Computed values

zinc-blende GeSi in F-43m, Ir on Si's site, ordered model, charge +1 by r²SCAN => Ir–Ge interatomic distance (4 closest Ge neighbours) 2.39 Å, Ir–Ge bond-stretching force constant (4 nearest Ge neighbours) 9.7 eV/Å²